Computed values

According to r2SCAN meta-GGA, S in bcc Mo (at the Σ13 (510)[001] STGB) (interstitial, 1.32 solute atoms/nm²) has a nearest-neighbour S–Mo spacing (minimum) of 2.41 Å, a sulfur solute charge by Bader partitioning of -1.33 e and an additional expansion perpendicular to the boundary plane vs. the clean boundary of 0.13 Å.